Computed values

Within r2SCAN molecular dynamics, the recoil ejection of H from the surface of Si0.5Ge0.5(100)-(2×1), with one H on each dimer atom, then modified (added O: 13.1 per nm²) (kick along the outward normal to the H atom, which has 1 H-O bond to the surface and is outermost, 1.22 nm² cell at 0 K, one trajectory after a recoil of 6.822 eV) is found to have a greatest force pulling the H back of 5.73 eV/Å, a rise of the H at the greatest force of 0.96 Å, an angle of its flight from the normal (as the H comes clear) of 77 degrees, a kinetic energy of its lateral motion (as the H comes clear) of 1.28 eV, a kinetic energy of the slab (as the H comes clear) of 0.27 eV and a largest displacement in the slab (as the H comes clear) of 0.16 Å.